Simulation summary

## gas-phase dissociative electron attachment e⁻ + V(O)Me2 → V(O)Me⁻ + CH3
ωB97M-V//ωB97X-D3(BJ) results
remark: not checked against measurements
thermochemical reaction threshold ΔE(0 K): 1.27 eV